TiVRuSn (space group F-43m), (110) surface, 8.9 Å film | DFT-PBEsol | work function 4.35 eV
Cu₄Al (space group P3̄m1, #164), (0001) face, film 20.3 angstroms in thickness | vdW-DF3-opt1 (remark: doubtful) | work function 5.20 eV
PtNi₂Cu₃ (space group P6̄m2, #187), (112̄0) face, film 3.9 angstroms in thickness | HISS | work function 4.47 eV
CaIn₂Ir₄Sn₄, slab model of the (001) surface, ~14 Å thick, indexed on the ordered crystal's axes, outermost Sn replaced by Si | DFT-PBEsol | work function 4.81 eV